Simulation summary

compound; symmetry; functional; remark; alloy formation enthalpy from the R-3m parent compounds Rh3In2S2 and Rh3Ga2S2 [meV atom⁻¹]
rhodium indium gallium sulfide Rh3InGaS2; R-3m, rhombohedral; r2SCAN; doubtful: the cell and its end members may not have kept one structure; 3.850